Computed values

1. ordered Hf₀.₅Zr₀.₅O₂ (Pc), aluminum–tantalum complex (Al_Hf–Ta_Hf), polar orthorhombic phase, Hf and Zr in alternate (001) planes, charge 0, atom: O with 1 Al at 2.04 Å, 2 Zr at 2.16 to 2.40 Å and 1 Ta at 2.23 Å, 2.0 Å from the defect: r2SCAN ΔSCF (remark: such values missed their lab check) oxygen 1s core-electron binding energy minus its value at the same site in the defect-free lattice -0.23 eV, O 1s binding energy minus its site-averaged value in the defect-free lattice -0.01 eV, initial-state contribution to the O 1s core-level shift relative to the same site in the perfect crystal -0.10 eV, screening contribution to the O 1s binding-energy shift with respect to the corresponding site in the pristine crystal -0.13 eV
2. (101)-oriented α-cristobalite SiO₂ with a single-silanol surface concentration of 4.9 × 10¹⁴ cm⁻², O atom (in C4H12NOSi; bonded to H and Si; accepting an H bond from O, donating an H bond to O) of the adsorbed product of the step O-SiH2(NHtBu)* + OH → O-SiH(NHtBu)(OH)* + H (earlier: SiH2(NHtBu)2 binds at O-H and loses NHtBu as tBuNH2), coverage 0.61 per nm²: PBEsol ΔSCF on r2SCAN+rVV10 geometries (remark: not checked against measurements; the product may have lower forms) O 1s binding energy shift relative to O bonded to 2 H in gas-phase H₂O -1.91 eV